Relaxed structures from a DFT study of an extra O atom in amorphous TiN

They can include metastable forms, forms that only their symmetry keeps from distorting, and reference structures, such as a clean host or a free molecule. Many lattices were held, and may come from another functional. Learned potentials proposed many of the starting structures, and made any amorphous part.

A cell of the glass with one added O atom (60 N, 1 O and 60 Ti atoms), relaxed in r2SCAN:
121
Lattice="11.0382 0.2259 -0.02 0.2262 10.638 0.0944 -0.0245 0.095 10.9159" pbc="T T T"
Ti 9.207 7.736 0.253
N 7.193 9.045 0.335
N 3.515 0.802 0.447
Ti 6.343 4.574 0.365
Ti 3.267 7.928 0.378
Ti 5.309 10.038 0.368
N 2.186 4.021 0.49
N 10.252 5.923 0.577
N 9.699 9.684 0.643
N 1.561 8.767 0.706
Ti 1.345 5.773 0.847
Ti 10.071 1.015 0.85
N 5.162 3.008 0.924
Ti 2.003 10.678 1.012
N 10.661 3.029 1.165
Ti 6.434 7.382 1.293
N 7.876 3.97 1.509
Ti 3.837 4.5 1.57
N 4.752 8.467 1.662
N 2.924 6.386 1.843
Ti 11.117 9.03 1.938
Ti 7.894 10.102 1.992
Ti 4.146 1.635 2.171
Ti 6.707 2.407 2.162
N 5.568 5.463 2.241
N 8.151 7.045 2.231
N 5.892 0.449 2.348
Ti 1.312 3.27 2.276
N 8.518 1.354 2.358
Ti 10.024 6.256 2.516
N 0.64 10.637 2.472
Ti 9.398 3.14 2.569
N 0.82 5.065 2.755
Ti 4.324 6.873 3.027
N 3.267 3.377 3.053
Ti 7.423 5.308 3.052
Ti 4.833 9.626 3.221
N 10.938 7.82 3.482
Ti 9.928 0.449 3.597
Ti 1.639 6.66 3.658
N 2.902 8.396 3.745
N 3.375 0.562 3.761
N 9.318 4.777 3.809
N 8.7 9.665 3.781
N 0.548 2.325 3.979
N 6.711 3.13 4.069
Ti 7.428 8.152 4.103
Ti 7.285 0.899 4.241
Ti 4.85 4.152 4.16
Ti 2.033 10.028 4.333
Ti 2.632 2.386 4.603
Ti 0.221 4.286 4.579
O 6.929 6.288 4.656
N 3.865 5.986 4.788
N 5.526 8.883 4.915
N 8.953 1.566 5.117
Ti 10.131 8.712 5.078
N 11.182 10.445 5.235
Ti 8.51 3.564 5.26
N 1.101 5.891 5.322
N 4.43 2.496 5.499
Ti 3.78 8.037 5.503
Ti 4.283 0.298 5.679
Ti 10.811 1.934 5.666
N 8.353 8.241 6.008
N 6.344 0.479 6.143
N 2.755 9.697 6.09
Ti 6.205 2.522 6.193
N 2.093 3.478 6.166
N 10.29 3.988 6.299
Ti 2.778 5.549 6.416
Ti 7.608 6.371 6.473
N 7.219 4.336 6.551
Ti 6.522 8.954 6.653
Ti 10.821 6.137 6.757
N 11.087 8.141 6.876
Ti 8.262 0.43 7.013
Ti 0.655 9.826 7.107
N 3.184 7.354 7.328
Ti 3.621 2.783 7.402
N 0.618 1.281 7.451
N 3.621 0.669 7.674
N 8.457 2.196 7.67
Ti 0.795 3.368 7.66
N 6.284 6.862 7.826
Ti 8.917 4.097 7.925
N 3.959 4.839 7.938
N 9.124 6.198 7.894
Ti 5.913 4.558 8.04
Ti 3.511 9.27 7.956
N 1.104 5.392 8.095
Ti 9.342 8.376 8.085
Ti 5.571 0.462 8.154
N 5.483 2.56 8.173
N 7.447 9.642 8.333
N 9.956 10.31 8.423
Ti 1.392 7.406 8.5
Ti 1.914 0.849 8.809
N 1.789 9.43 8.818
Ti 10.06 1.578 8.901
Ti 4.402 6.748 8.886
N 2.452 2.755 9.104
N 10.446 3.665 9.243
Ti 7.221 2.319 9.265
Ti 7.651 6.161 9.31
Ti 2.525 4.769 9.395
N 7.415 4.253 9.502
Ti 10.481 5.847 9.543
Ti 6.446 8.369 9.492
N 10.68 7.832 9.633
N 4.512 8.831 9.746
Ti 11.208 9.701 10.002
N 6.009 0.885 10.094
N 2.698 6.614 10.069
Ti 8.224 10.426 10.053
Ti 4.49 2.211 10.235
N 0.543 0.844 10.376
N 8.671 1.756 10.464
Ti 0.851 2.875 10.516
N 6.067 6.576 10.518
Ti 9.067 3.757 10.798

A cell of the glass after its guest was taken out (60 N and 60 Ti atoms), relaxed in r2SCAN:
120
Lattice="11.0382 0.2259 -0.02 0.2262 10.638 0.0944 -0.0245 0.095 10.9159" pbc="T T T"
Ti 9.25 7.771 0.157
N 7.237 9.007 0.333
N 3.527 0.784 0.414
Ti 6.328 4.566 0.359
Ti 3.28 7.926 0.4
Ti 5.329 10.038 0.384
N 2.178 4.039 0.501
N 10.227 5.965 0.59
N 9.716 9.7 0.622
N 1.573 8.777 0.701
Ti 10.083 1.023 0.841
Ti 1.794 0.051 0.92
N 5.149 3.002 0.932
Ti 1.335 5.787 0.864
N 10.665 3.039 1.153
Ti 6.459 7.379 1.334
N 7.881 3.984 1.506
Ti 3.835 4.512 1.575
N 4.789 8.441 1.693
N 2.928 6.383 1.872
Ti 11.121 9.04 1.926
Ti 7.919 10.121 1.962
Ti 6.714 2.374 2.117
Ti 4.128 1.639 2.164
N 5.547 5.46 2.245
N 5.891 0.429 2.324
N 8.53 1.361 2.338
Ti 1.306 3.28 2.274
Ti 9.983 6.281 2.52
N 8.043 6.988 2.485
N 0.643 10.643 2.471
Ti 9.418 3.142 2.568
N 0.781 5.076 2.748
N 3.274 3.386 3.055
Ti 7.374 5.139 3.055
Ti 4.337 6.884 3.071
Ti 4.84 9.64 3.225
N 10.913 7.839 3.484
Ti 9.937 0.472 3.591
Ti 1.608 6.678 3.649
N 3.372 0.569 3.764
N 9.31 4.763 3.836
N 2.884 8.387 3.756
N 8.686 9.697 3.785
N 0.542 2.335 3.975
N 6.707 3.157 4.037
Ti 7.473 8.187 4.088
Ti 7.282 0.906 4.234
Ti 4.853 4.178 4.198
Ti 2.039 10.028 4.338
Ti 2.627 2.399 4.605
Ti 0.204 4.298 4.568
N 3.903 5.979 4.83
N 5.551 8.726 4.831
N 8.944 1.587 5.101
Ti 10.12 8.736 5.074
N 11.188 10.465 5.231
Ti 8.491 3.589 5.262
N 1.11 5.888 5.313
N 4.437 2.499 5.504
Ti 3.787 8.03 5.517
Ti 4.251 0.344 5.689
Ti 10.808 1.949 5.666
N 8.323 8.135 5.934
N 6.325 0.445 6.123
N 2.768 9.702 6.09
Ti 6.206 2.506 6.213
N 2.095 3.478 6.171
N 10.293 3.99 6.305
Ti 2.778 5.548 6.431
N 7.149 4.362 6.506
Ti 7.642 6.316 6.536
Ti 6.513 8.9 6.638
Ti 10.829 6.147 6.751
N 11.086 8.149 6.865
Ti 8.25 0.434 6.998
Ti 0.631 9.841 7.112
N 3.176 7.358 7.339
N 0.621 1.293 7.45
Ti 3.615 2.787 7.41
N 8.438 2.21 7.646
N 3.623 0.672 7.676
Ti 0.797 3.379 7.662
N 6.281 6.864 7.827
Ti 8.928 4.103 7.931
N 3.953 4.84 7.939
N 9.137 6.194 7.9
Ti 3.515 9.272 7.951
Ti 5.583 0.442 8.143
Ti 5.891 4.555 8.052
N 1.11 5.4 8.096
Ti 9.347 8.376 8.063
N 5.478 2.552 8.178
N 7.451 9.619 8.296
N 9.952 10.324 8.422
Ti 1.394 7.416 8.492
Ti 1.918 0.853 8.81
N 1.79 9.438 8.807
Ti 10.058 1.593 8.886
Ti 4.397 6.76 8.906
N 2.452 2.763 9.109
N 10.445 3.668 9.24
Ti 7.221 2.314 9.258
Ti 7.652 6.154 9.317
Ti 2.532 4.778 9.409
N 7.415 4.249 9.499
Ti 10.492 5.843 9.539
Ti 6.452 8.368 9.489
N 10.688 7.842 9.614
N 4.517 8.813 9.77
Ti 0.183 9.494 10.016
Ti 8.242 10.422 10.022
N 6.032 0.869 10.094
N 2.696 6.624 10.085
Ti 4.508 2.196 10.227
N 0.548 0.852 10.371
N 8.68 1.759 10.453
Ti 0.858 2.882 10.516
N 6.1 6.582 10.547
Ti 9.063 3.753 10.796

A cell of the glass with one added O atom (60 N, 1 O and 60 Ti atoms), relaxed in r2SCAN:
121
Lattice="10.8722 -0.0837 -0.251 -0.084 10.8625 -0.0064 -0.2548 -0.0073 11.0238" pbc="T T T"
N 6.993 6.13 -0.145
N 0.906 8.454 0.156
Ti 5.558 4.783 0.286
Ti 7.389 10.537 0.401
N 0.007 0.635 0.471
N 5.713 0.485 0.628
Ti 10.213 2.523 0.635
Ti 10.34 9.44 0.624
Ti 4.259 1.849 0.695
N 3.604 3.822 0.665
N 9.408 4.468 0.692
N 8.401 1.585 0.922
N 1.533 5.848 0.903
Ti 2.73 9.258 0.922
Ti 5.353 7.714 1.136
N 9.387 7.649 1.226
N 5.985 3.033 1.296
N 2.722 0.439 1.357
Ti 1.849 3.965 1.421
Ti 8.113 6.144 1.593
Ti 7.849 3.413 1.851
N 4.849 5.902 1.929
Ti 0.293 6.928 1.924
Ti 0.942 0.626 2.31
N 6.899 7.677 2.41
O 1.857 8.011 2.433
N 4.265 9.112 2.362
Ti 2.998 6.33 2.515
N 10.171 10.095 2.501
Ti 6.129 1.236 2.578
N 0.527 2.618 2.642
Ti 4.549 3.907 2.593
Ti 8.98 0.832 2.742
N 7.379 10.396 2.66
Ti 8.574 8.744 2.791
Ti 3.704 0.101 3.11
N 4.144 2.035 3.077
Ti 10.103 3.944 3.285
N 2.687 4.475 3.257
N 8.06 5.086 3.264
Ti 5.912 9.18 3.449
N 7.623 2.213 3.503
N -0.06 5.873 3.62
Ti 6.168 6.168 3.599
Ti 2.29 2.609 3.88
N 1.809 10.658 3.952
Ti 2.53 8.668 4.2
N 5.508 4.348 4.333
N 5.526 0.251 4.401
N 3.199 6.796 4.508
N 8.894 8.18 4.586
Ti -0.04 9.957 4.614
Ti 7.429 3.834 4.714
Ti 9.158 6.225 4.735
N 9.415 0.456 4.867
Ti 7.408 0.816 5.023
N 6.036 7.773 4.956
N 0.853 8.221 4.95
N 9.623 3.507 5.113
Ti 3.657 4.877 5.102
Ti 1.169 6.271 5.07
Ti 4.921 2.364 5.204
N 1.455 2.03 5.542
Ti 10.483 1.939 5.761
Ti 2.342 0.185 5.908
Ti 4.382 7.583 5.904
N 3.46 9.317 5.984
N 6.935 2.397 6.149
N 7.99 5.362 6.141
N 2.021 4.859 6.277
N 10.587 6.283 6.278
Ti 7.457 8.301 6.285
Ti 5.048 10.527 6.419
N 0.474 10.415 6.595
N 3.974 1.281 6.653
N 7.183 10.341 6.702
N 4.381 4.008 6.774
Ti 0.24 8.312 6.824
Ti 9.296 10.402 6.766
Ti 2.554 2.908 6.9
Ti 8.484 3.673 7.159
N 9.332 8.428 7.321
N 9.445 1.517 7.596
Ti 0.559 4.924 7.566
Ti 8.981 6.403 7.6
Ti 7.464 1.336 7.801
N 4.124 7.237 7.773
Ti 3.331 5.479 7.881
N 6.935 7.634 8.153
Ti 3.222 8.925 8.199
Ti 5.313 3.606 8.399
N 4.891 10.202 8.442
N 9.748 4.414 8.466
N 1.263 8.399 8.526
Ti 1.098 10.604 8.455
Ti 3.681 0.989 8.622
N 1.837 1.859 8.658
Ti 6.859 9.618 8.702
N 7.236 3.273 8.812
Ti -0.012 2.642 8.871
N 1.659 5.457 9.145
Ti 10.318 8.333 9.206
N 4.638 5.123 9.398
Ti 5.383 7.082 9.371
Ti 9.503 0.388 9.582
N 7.349 0.559 9.579
N 9.365 6.609 9.595
N 4.647 2.318 9.731
Ti 2.629 3.552 9.813
N 2.633 10.436 9.824
Ti 8.127 4.754 9.972
N 8.796 9.474 10.096
Ti 1.872 7.167 10.244
Ti -0.025 5.048 10.365
Ti 4.578 9.938 10.378
Ti 6.626 2.151 10.525
Ti 7.967 7.689 10.479
N 3.613 7.997 10.522
N 6.169 8.768 10.627
Ti 1.499 1.1 10.685
N 0.748 3.176 10.731
